Cu (space group No. 225), pair of substitutional tantalum (replacing copper) and interstitial boron atoms, 108-site supercell, pair separation 4.14 Å, 1 common host neighbor, B coordinated by 6 Cu by RPBE on rescaled r2SCAN geometries (remark: not checked against measurements; the lone B has another site of nearly the same energy) => binding energy (positive for attraction) 0.008 eV